Calculated properties

Crystal, Case, Theory, Remark, (+5/+4) charge transition level above the VBM of amorphous In3GaZn2O8 [eV]
N on O's site with added H near the interface of amorphous HfO2 on amorphous In3GaZn2O8, 2.6 Å into the amorphous In3GaZn2O8 from interface 1, HISS, one site in one model; a metastable level in HSE06; the glass itself may hold the carrier; the passivant doesn't stay bonded at the defect; a nearby site is lower; a lower state of another sort isn't counted; includes a wider rearrangement of the stack; the same calculation in HSE06 missed its lab check, 2.39